- monoclinic Al₂GaInSb₃As (Cm, no. 8): BEEF-vdW ΔEf -0.19 eV/atom
- monoclinic GaAl₂Cd₃Sb₃Te₃ (Cm, no. 8): HSE crystallographic density Dx 5.235 g/cm^3, average nearest-neighbor distance ⟨dNN⟩ 2.702 Å, unit-cell edge length a 7.720 Å, b-axis lattice constant 13.37 Å, c-axis length 7.863 Å, cell angle beta (conventional cell) 109.1 degrees
- rhombohedral Sc₂Te₃ (R3̄c, no. 167): OFR2 ΔEf -1.31 eV/atom
- BaCd2Pb3S6 (C2/m): r²SCAN lowest optical phonon frequency at Γ (imaginary shown as negative) -57.13 1/cm, ε∞ (isotropic average) 8.914, long-wavelength index of refraction (isotropic average) 2.986
- monoclinic Au₂Ag₂Nb (Cm, no. 8): WC average DOS within approximately ±0.4 eV of the Fermi level 0.769 states/eV per atom
- monoclinic CuMgKS₂ (P2/c, no. 13), under 3 GPa pressure: LDA computed Eg 2.14 eV
- RuRhP (F-43m): r²SCAN elastic modulus C44 33.89 GPa, Poisson's ratio (Voigt–Reuss–Hill average) 0.371, polycrystalline longitudinal sound velocity 6.113 km/s, polycrystalline transverse sound velocity 2.765 km/s, Debye temperature ΘD from the average sound velocity 385.5 K
- rhombohedral Zn₄Cd₃Se₇ (R3m, no. 160): GW (G0W0 from r2SCAN) computed lowest direct band-gap energy E_dir 1.762 eV